tetragonal PbTiO3 (P4mm), +1.6% uniaxial strain along [110]
functional: GGA-PBEsol
calculated smallest valence-to-conduction band gap at the same k-point: 1.980 eV